Computed values

a dielectric-dependent hybrid with spin–orbit coupling predicts that the interface of SrSnO3 with BaxSr1−xZrO3 (x = 0.5), coherently strained to (001)-oriented Ba0.5Sr0.5ZrO3 (remark: this method failed a lab check: barrier for electrons) has a conduction band offset ΔEc (positive if lower in SrSnO3) of 1.816 eV.
r²SCAN+rVV10 with HSE06 band edges predicts that a cubic ZrO2(111)/La2O2S(0001) stack has a valence band offset ΔEv (positive if lower in La2O2S) of -1.33 eV and a conduction band offset ΔEc (positive if lower in La2O2S) of -0.42 eV.
r²SCAN predicts that S in place of Ge or Si at the interface of CoSi2(001) on Si0.5Ge0.5(001) (1.62×10¹⁴ per cm²) (remark: another sort of site lies lower; a nearly equal site gives another shift; the contact is strongly strained; a lone dopant may differ; an idealized interface; this method failed its lab check) has an interfacial segregation energy relative to bulk Si0.5Ge0.5 of -1.56 eV, an interfacial segregation energy relative to bulk CoSi2 of -1.03 eV and a dopant energy in bulk CoSi2 relative to bulk Si0.5Ge0.5 of -0.53 eV.
r²SCAN predicts that a film of Ba0.6Ti0.4O1.4 on 4H-SiC (remark: a learned potential made the glass) has a gate insulator density ρ_ins of 4.466 g/cm³ and an insulator ε∞ of 3.382.
r²SCAN+rVV10 with HSE06 band edges gives Li-terminated LiAlO2(101) covered by Co(0001) an electron injection barrier of 2.07 eV.
r²SCAN with HSE06 band edges predicts that the NiP3/SiGe(110) contact (remark: this method failed its lab check) has an electron injection barrier of 0.35 eV and a hole injection barrier of 0.68 eV.
r²SCAN+rVV10 with HSE06 band edges predicts that single-layer h-BN/NbC(100) has an electron injection barrier of 2.144 eV and a hole injection barrier of 3.477 eV.
a dielectric-dependent hybrid with spin–orbit coupling gives the interface of KNbxSb1−xO3 (x = 0.25) with CaSnO3, coherently strained to (001)-oriented LaGa0.75Lu0.25O3 (remark: this method failed a lab check: barrier for electrons) a conduction band offset ΔEc (positive if lower in KNb0.25Sb0.75O3) of 1.328 eV.
r²SCAN+rVV10 predicts that a film of LaSb(100) on GeF2(011) (remark: this method failed a lab check: work of separation) has an ideal work of separation (W_sep) of 0.74 J m-2.
r²SCAN+rVV10 predicts that a film of VN(100) on tetragonal PbTiO3(100) has a shortest interatomic distance across the interface of 2.03 Å and an interface dipole of 0.11 eV.
r²SCAN gives a crystalline IrMo gate electrode on HfSiO4, with 7 O/nm² at the interface (remark: a learned potential made the glass) a vacuum work function of the electrode cleaved from the insulator of 5.779 eV and an unrelaxed work of adhesion of 1.475 J m-2.
r²SCAN+rVV10 predicts that a film of trigonal La2O3(0001) on Au(100) (remark: an idealized interface; this method failed its lab check) has a clamped-ion interfacial 1/C of 1.3 m²/F and a ΔEOT (frozen ions) of 0.5 Å.